First-principles data

AuIrSn₄ (P4/mmm, #123), (101) surface plane, 3.8 Å film by r2SCAN+SOC -> calculated band gap 0.00 eV
CuAg3Hg2Sn2Te8 (C2) by HSE06 -> calculated band gap 0.29 eV
KNO₂ (P2₁/c, #14) by HSE06 -> calculated band gap 4.62 eV
MgAgLa4HgSn (Pmmm) by HSE06 -> calculated band gap 0.00 eV
SeSi₂ (P2₁/m, #11) by r2SCANh -> calculated band gap 0.55 eV
InP by LDA (VWN) -> calculated band gap 0.36 eV; vs expt.: band gap = 1.35 eV (cubic (-43m))
BrCs, slab cut parallel to the (101̄0) plane, about 13 Å thick, with K for the outermost Cs by HSE06 -> calculated band gap 5.08 eV
CaN₂Ti (Pmmn, #59), (100) surface plane, 3.6 Å film by HISS -> calculated band gap 2.88 eV
HfZr5N5 (C2/m) by HSE06 -> calculated band gap 0.00 eV
Cu₂PbS₂Se (Cm, #8) by HSE06 -> calculated band gap 0.00 eV
Hf2CuGe (P21/m), (100) surface, 9.9 Å film by HSE06 -> calculated band gap 0.00 eV
RuV₄W, slab cut parallel to the (110) plane, about 8 Å thick, with Rh for the outermost Ru by r2SCAN -> calculated band gap 0.00 eV
Fe₂NiPd (I4/mmm, #139), (100) surface plane, 7.2 Å film by HSEsol -> calculated band gap 0.00 eV
AgGaMg₂Se₄ (I4̄2m, #121) by SOGGA -> calculated band gap 1.35 eV
antifluorite GeMg₂, (111) surface plane, 7.4 Å film by r2SCAN -> calculated band gap 1.02 eV; vs expt.: bulk GeMg2 (Fm-3m): band gap = 0.53 eV (300 K, indirect)
CuGaPt₂ (I4/mmm, #139), (100) surface plane, 7.9 Å film by HISS+SOC -> calculated band gap 0.00 eV
SrAuP (Immm), (100) surface, 6.4 Å film by r2SCAN+SOC -> calculated band gap 0.00 eV
C₂InSnTi₄ (P6̄m2, #187) by PBEsol -> calculated band gap 0.00 eV
Ca₄LaSr₂ (P3m1, #156), (112̄0) surface plane, 5.8 Å film by WC -> calculated band gap 0.00 eV
AsAuLa, slab cut parallel to the (112̄0) plane, about 9 Å thick (on the ordered crystal's own axes) by PBEsol -> calculated band gap 0.00 eV
Pd₂Te₃ (R3̄m, #166), (101̄1) surface plane, 14.3 Å film by PBEsol -> calculated band gap 0.00 eV
HfTiMoNi (P4mm), (110) surface, 11.2 Å film by vdW-DF-C09 -> calculated band gap 0.00 eV
CaCdCs₂I₆, slab cut parallel to the (101̄0) plane, about 7 Å thick, with Cl for the outermost I by rev-vdW-DF2 -> calculated band gap 2.86 eV
Ni₄Pd₄Rh, slab cut parallel to the (100) plane, about 8 Å thick (on the ordered crystal's own axes) by HSE06 -> calculated band gap 0.00 eV